Y2Mg3ONSe3Br (space group P2_1/m, No. 11)
functional: r2SCAN+rVV10
formation energy from the elements: -2.01 eV per atom

K2Li4SrGe24P24 (space group P4/m, No. 83)
functional: r2SCAN+rVV10
formation energy from the elements: -0.20 eV per atom

CuMn15Se15I (space group Cm, No. 8)
functional: hybrid DFT (HSE06)
formation energy from the elements: -1.00 eV per atom

CsCa3O (space group P4mm)
functional: DFT (PBEsol)
formation energy from the elements: -1.13 eV per atom

Cu2MgHfO4 (space group Pnnm, No. 58)
functional: DFT (r2SCAN)
formation energy from the elements: -2.30 eV per atom

AlB (space group R3m, No. 160)
functional: r2SCAN+rVV10
formation energy from the elements: 0.05 eV per atom

K2MgSiS4 (space group I-42m)
functional: r2SCAN+rVV10
formation energy from the elements: -1.39 eV per atom

Na4MgWN4 (space group I222, No. 23)
functional: hybrid DFT (HSE06)
formation energy from the elements: -0.40 eV per atom

Nd3Cu2Hf(PO4)(SO4)3(TeO3)4 (space group P1, No. 1)
functional: r2SCAN+U
formation energy from the elements: -2.12 eV per atom

AgCdSb2Se3S2 (space group R3m, No. 160)
functional: r2SCAN+rVV10
formation energy from the elements: -0.24 eV per atom

TaMo7N12 (space group Cm)
functional: DFT (r2SCAN)
formation energy from the elements: -0.63 eV per atom

TlHf9TaO21 (space group P-1)
functional: DFT (r2SCAN)
formation energy from the elements: -3.55 eV per atom

Zr3Pt2N2 (space group R-3m, No. 166)
functional: DFT (r2SCAN)
formation energy from the elements: -1.31 eV per atom

BaMg3HgTe5 (space group P213)
functional: r2SCAN+rVV10
formation energy from the elements: -1.02 eV per atom

Ta8GeSiSb4N2 (space group I422, No. 97)
functional: DFT (r2SCAN)
formation energy from the elements: -0.14 eV per atom

Ba14AcBi6In6PaO42 (space group R-3, No. 148)
functional: r2SCANh
formation energy from the elements: -2.33 eV per atom